compound & space group & method & remark & ΔH$_{mix}$ relative to NbS$_2$ (P$\bar{3}$m1) and WS$_2$ (P$\bar{3}$m1) [meV per atom] \\
\hline
NbWS$_4$ & P2/m, #10 & vdW-DF2 & doubtful: the cell and its end members may not have kept one structure & 1.715 \\